Simulation summary

When a (11-20)-oriented surface of Ir7Rh2 intermetallic [P-31m, #162] (7.0 Å film) is calculated with vdW-DF2, the E_vac − EF is 5.12 eV.

We ran HSE06 on W substituting for Hf in cotunnite HfO2 [Pnma] (1 in 8) (remark: doubtful) and found that its calculated widest band gap in the vicinity of the Fermi level is 2.182 eV. As measured, undoped HfO2 (amorphous) has a band gap of 5.7 eV (electron energy loss spectroscopy).

When neutral iron on the cobalt site (site 2 of 2) in Fe5Co3 intermetallic [P4/mmm, #123] (32-atom cell) is calculated with r2SCAN, the N(E) within ~0.4 eV of EF is 0.351 states/eV per atom, the DOS spin polarization near EF is -24.56 %, the net spin magnetisation per cell is 77.37 μ_B and the maximum local spin moment is 2.963 μ_B.

When aluminum on the indium site in wolframite-type InVO4 [P2/c, #13] (1 in 4) is calculated with PBEsol, the calculated widest band gap in the vicinity of the Fermi level is 1.702 eV and the calculated occupied-unoccupied gap is 1.702 eV.

When a neutral native bismuth interstitial in Sr2AuBiO6 (strontium gold bismuth oxide) [C2/m, #12] (50-atom cell) is calculated with HSE06, the largest host-atom relaxation distance is 1.767 angstrom.

We ran r2SCAN on bismuth on the antimony site in Sr2Au2Sb (strontium gold antimonide) [Immm, #71] (16.7% Bi) and found that its lattice constant a is 4.668 angstrom, its unit-cell edge length b is 6.751 angstrom, its lattice constant c is 8.814 angstrom, its average of the 4 shortest interatomic distances from the doping site is 3.112 angstrom and its relative change in mean atomic volume is 0.674 %.

We ran PBEsol on a (0001)-oriented surface of Li2ZnSi (lithium zinc silicide) [P63/mmc, #194] (16.3 Å film) and found that its N(E) within ~0.2 eV of EF is 0.097 states/eV per atom.

We ran BEEF-vdW on SnPtS2Te2 [Imm2, #44] and found that its N(E) within ~0.4 eV of EF is 0.228 states/eV per atom.